Crystal & Case & Method & Remark & Initial-state Ga 1s binding-energy shift (relative to its element's mean in the defect-free film) [eV] & Initial-state Ga 1s binding-energy shift (relative to the same atom without the defect) [eV] \\
\hline
amorphous InGaZnO4 (cooled at 270 K/ps) & Ga atom (bonded to 5 O; to 4 O without the defect; 3.85 Å from the defect) at an O vacancy holding one H (charge -1; as H on metal; the missing O was bonded to 1 In, 1 Ga and 1 Zn; nearest metals Zn at 1.6 Å, In at 2.0 Å, Ga at 2.5 Å, Zn at 3.1 Å and Zn at 3.5 Å) & r2SCAN meta-GGA & not checked against measurements; a learned potential made the glass; it may ionize in a larger cell; metals trap two of the electrons, and in HSE06 such forms are almost never as stable as charge +1; includes a lasting rearrangement of the glass; without the cell's charged background, about 0.2 eV higher per unit of positive charge; with the core hole its sign may differ & -0.26 & -0.57 \\